Simulation summary

- ScAuIn (space group P63/mmc), (10-10) surface, 12.4 Å film: HISS (remark: doubtful: it includes the strain energy of another functional's geometry) E_surf 1.36 J/m^2
- Y8Ti (space group I4/mmm), (100) surface, 10.4 Å film: LDA (remark: doubtful: it includes the strain energy of another functional's geometry) E_surf 1.25 J/m^2
- (001)-oriented orthorhombic gadolinium indate surface, 8.3 Å film: HSE06 (remark: doubtful: it includes the strain energy of another functional's geometry) E_surf 1.28 J/m^2
- (001)-oriented V2MoO6 surface (space group P42/mnm, #136), 8.2 Å film: HSEsol (remark: doubtful: it includes the strain energy of another functional's geometry) E_surf 1.17 J/m^2
- (11-20)-oriented Co2AgCu surface (space group R-3m, #166), 7.7 Å film: GGA-PBEsol E_surf 1.64 J/m^2
- (10-10)-oriented FeCoSi surface (space group P-62m, #189), 5.1 Å film: r²SCAN (remark: doubtful) E_surf 2.52 J/m^2
- (110)-oriented CsUAgSe3 surface (space group Cmcm, #63), 8.1 Å film: MACE-MPA-0 (machine-learned potential) E_surf 0.40 J/m^2
- (010)-oriented ZnInGeAs3 surface (space group Cm, #8), 8.2 Å film: GGA-PBEsol E_surf 0.58 J/m^2
- (11-20)-oriented LiLuTe2 surface (space group P-3m1, #164), 4.2 Å film: PET-MAD-S 1.6 (machine-learned potential) E_surf 0.34 J/m^2
- CsK2Sb (space group Fm-3m), (110) surface, 6.0 Å film: HSE06 E_surf 0.19 J/m^2
- (110)-oriented TiCoAgAl surface (space group P4mm, #99), 12.1 Å film: GGA-PBEsol E_surf 1.61 J/m^2
- (101)-oriented Zr2Co2Cu surface (space group P4/mbm, #127), 12.2 Å film: optB88-vdW (remark: doubtful: it includes the strain energy of another functional's geometry) E_surf 2.07 J/m^2
- (100)-oriented In2TiO3 surface (space group Pnma, #62), 12.0 Å film: r²SCAN E_surf 0.31 J/m^2
- (110)-oriented half-Heusler TiIrAs surface, 8.3 Å film: r2SCAN+SOC E_surf 1.90 J/m^2
- HfZrTa2Si2 (space group I4mm), (100) surface, 9.5 Å film: HSE06 (remark: doubtful: it includes the strain energy of another functional's geometry) E_surf 2.67 J/m^2
- (100)-oriented CaMgZn2Al surface (space group I-4m2, #119), 12.6 Å film: r²SCAN E_surf 1.02 J/m^2
- Fe2Ir5Ni2 (space group C2/m), (001) surface, 11.1 Å film: LDA (remark: not the ground state; doubtful: it includes the strain energy of another functional's geometry) E_surf 3.43 J/m^2
- (001)-oriented Sc4BBi2 surface (space group I4/mmm, #139), 22.4 Å film: SevenNet-l3i5 (machine-learned potential) E_surf 0.51 J/m^2
- (11-20)-oriented Hf2ZrNbN3 surface (space group R3m, #160), 4.8 Å film: HSE06 (remark: doubtful: it includes the strain energy of another functional's geometry) E_surf 2.28 J/m^2
- Y5Bi4S (space group I4/m), (110) surface, 6.8 Å film: HSEsol (remark: doubtful: it includes the strain energy of another functional's geometry) E_surf 0.92 J/m^2
- LaPdAgSn2 (space group P4/nmm), (100) surface, 6.8 Å film: GGA-PBEsol E_surf 1.12 J/m^2
- BaAs3 (space group P21/c), (010) surface, 11.7 Å film: r2SCAN+D3(BJ)-ATM E_surf 0.58 J/m^2
- (11-20)-oriented Zr3NbC2N2 surface (space group R-3m, #166), 6.4 Å film: HSE06 (remark: doubtful: it includes the strain energy of another functional's geometry) E_surf 3.17 J/m^2
- Nb4InTe4Se4 (space group F-43m), (001) surface, 11.0 Å film: HSE06 (remark: doubtful: it includes the strain energy of another functional's geometry) E_surf 0.17 J/m^2